DFT results

compound	symmetry	system	method	remark	total energy with respect to the Cm-ordered phase [meV/atom]
Ag$_2$CdGeS$_3$Te	P1, #1	-	DFT-PBEsol	-	4.687
K$_2$CdGeSe$_3$S	Cmc2$_1$, #36	-	Hartree-Fock	doubtful: it includes the strain energy of another functional's geometry	0.926
MgCu$_2$In$_2$S$_5$	P1, #1	P1 order	CAM-B3LYP	doubtful: it includes the strain energy of another functional's geometry	22.76
FeCo$_3$Pd	P$\bar{1}$, #2	P-1 order with 75% unlike pairs	EAM (force field)	-	-1.807
Mg$_2$Y$_2$Rh$_4$SnSi$_3$	C2/m, #12	-	DFT-HSE06	doubtful: it includes the strain energy of another functional's geometry	9.780
Hf$_2$NbVN$_4$	P$\bar{1}$, #2	P-1 order with 60% unlike pairs	PBEsol+SOC	doubtful: it includes the strain energy of another functional's geometry	-1.197
CaZn$_3$O$_4$	P1, #1	P1 order with 42% unlike pairs	SevenNet-l3i5 (machine-learned potential)	doubtful: a label or description may not fit the structure that was computed	0.001
In$_3$AlAs$_4$	Pm, #6	P1 order with 42% unlike pairs	DFT-r2SCAN	-	-3.221
HfZr$_3$Si$_8$	Cm, #8	Imm2 order	PET-MAD-S 1.6 (machine-learned potential)	-	-0.193
Y4N2STeSe	P-1	ordered, space group P-1, 60% unlike pairs	vdW-DF3-opt2	doubtful: it includes the strain energy of another functional's geometry	5.769
MgHgSe$_2$	Cc, #9	-	HSEsol	doubtful: it includes the strain energy of another functional's geometry	0.217
Ga$_4$TeS$_3$	C2/m, #12	P1 order with 50% unlike pairs	r²SCAN+D3(BJ)	doubtful: it includes the strain energy of another functional's geometry	-12.86